Simulation summary

Calculations on BaGdAgSeS2 (space group #63) with r²SCAN+rVV10 shifted to the HSE06 gap yield a theoretical E_onset − E_g of 0.64 eV, a photon energy hν at the 10 per micron onset of direct absorption of 3.53 eV, a direct-transition absorption coefficient α(589 nm) of 0.00 per μm and a theoretical maximum power conversion efficiency of a 0.5 μm thick solar cell from direct absorption of 6.4 %.
With r²SCAN shifted to the HSE06 gap, we obtain for Ag2SnF8 (silver tin fluoride) (space group #12) a theoretical E_onset − E_g of 0.12 eV, a photon energy hν at the 10 per micron onset of direct absorption of 2.78 eV, a direct-transition absorption coefficient α(589 nm) of 0.00 per μm and a theoretical maximum power conversion efficiency of a 0.5 μm thick solar cell from direct absorption of 8.1 %.